According to LAK, Ag2Na (Fd-3m) (geometry optimized at the r²SCAN level) has a G/A (ballistic) across (001) of 0.574 ×10¹⁵ S/m², a G/A (ballistic) across (110) of 0.563 ×10¹⁵ S/m² and a G/A (ballistic) across (111) of 0.549 ×10¹⁵ S/m².
At the RPBE//r2SCAN+rVV10 level, the reaction Hf-O-H* + GaMe3 → Hf-O-GaMe2* + CH4 (next cycle's ligand exchange; following O-H* + HfCl4 → O-HfCl3* + HCl and then O-HfCl3* + H2O → O-HfCl2(OH)* + HCl and then O-HfCl2(OH)* + H2O → O-HfCl(OH)2* + HCl and then O-HfCl(OH)2* + H2O → O-Hf(OH)3* + HCl; the grafted Hf is bonded to one O and one OH of the surface) on α-cristobalite SiO2(101) with single silanols (one OH per surface Si) at 4.9 per nm² (1.63 nm² surface cell) (remark: r2SCAN+rVV10 missed its lab check on barriers) shows an activation energy from the adsorbed state of 0.75 eV, a ΔETS with reactants at infinite separation as reference of 0.86 eV, a reverse barrier height with respect to the products in their adsorbed state of 1.53 eV and an overall energy barrier including desorption (largest rise from any state to a later one) of 0.86 eV.